MACE-MPA-0 (machine-learned potential) run on AgCu2Sc3Se6 (space group P-31m, #162) (remark: doubtful: the cell and its end members may not have kept one structure) finished: mixing energy relative to ScCuSe2 and ScAgSe2 in the P-3m1 structure = 15.02 meV per atom